Calculated properties

At the LAK level, an oxygen vacancy in a stack of (001)-oriented monoclinic HfO₂ between two TiN(111) electrodes (in monoclinic HfO₂, 7.3 Å from the outermost electrode layer at interface 2, site with 3 Hf nearest neighbours, areal density 6.3×10¹³ cm⁻²) (remark: one site in one model) shows a defect charge state with E_F aligned to the electrode Fermi level of 0.00 e and a defect-to-electrode electron transfer (Bader charge analysis) of 0.03.
At the LAK level, Mg replacing Al in the Mo(110) / a-Al₂O₃ / Mo(110) stack with 6.2 O atoms per nm² in excess (amorphous Al₂O₃ region, 9.4 Å away from the last atomic plane of the electrode at interface 2, bonded to 4×O, 8.9×10¹³ cm⁻²) (remark: one site in one model) shows a defect charge state with E_F aligned to the electrode Fermi level of -1 e, a defect-to-electrode electron transfer (Bader charge analysis) of -0.46 and a QTAIM atomic charge of Mg of 1.74 e.